First-principles data

AlAuLi (P63/mmc) was studied in r2SCAN, where its resistivity times mean free path along worst axis equals 10.4 ×10⁻¹⁶ Ω m². YAcPuO6 (P-31c) was studied in r2SCAN, where its effective density of valence states at 300 K equals 5.3e+20 per cm³, its distance to the next valence band of its spin equals 0.00 eV and its distance to the valence top of the other spin equals 1.24 eV.